Ir2PdZn3 in Cmmm by DFT (r2SCAN) -> lowest optical phonon at the zone centre (negative if imaginary) 52.94 cm⁻¹
Be3CdS2Se2 in #160 by LAK (remark: doubtful: it includes the strain energy of another functional's geometry) -> formation energy -0.86 eV/atom
1T-NbSe2 in P-3m1, +0.75% uniaxial strain along [1-100] by rVV10 -> lowest optical phonon at the zone centre (negative if imaginary) 140.2 cm⁻¹
Cs5AgBr4 in I4/mmm by r2SCAN+D4 -> mean electron effective mass 0.45 m_e